DFT results

Nb4NiP (space group P4/mcc), (101) surface, 7.7 Å film by r²SCAN => E_vac − EF 4.09 eV